Simulation summary

Zr<sub>2</sub>WVC<sub>4</sub> (zirconium tungsten vanadium carbide) (space group R3m), (11-20) surface plane, 6.3-Å-thick slab / r²SCAN+SOC / calculated band gap: 0.00 eV
Au-Cu-Ga compound Au<sub>4</sub>CuGa (space group Cmmm) / r²SCAN+D3(BJ)-ATM / calculated band gap: 0.00 eV